Calculated properties

Compound; System; Functional; Remark; Surface energy [J/m²]
(010)-oriented surface of P21/c monoclinic HfO2; with water at a chemical potential of -1.0 eV from a free molecule's energy at 0 K, lowest termination found; r²SCAN+rVV10; this method missed its lab check; 1.04
(110) surface of tetragonal (P42/nmc) ZrO2; indexed on the primitive cell, bare, lowest termination found; r²SCAN+rVV10; not checked against measurements; 1.98
the (001) surface of anatase (I41/amd) TiO2; bare, lowest termination found; r²SCAN+rVV10; not checked against measurements; 1.36
(110) surface of tetragonal (P42/nmc) Hf0.5Zr0.5O2; indexed on the primitive cell, with water at a chemical potential of -1.5 eV from a free molecule's energy at 0 K, lowest termination found; r²SCAN+rVV10; this method missed its lab check; 1.59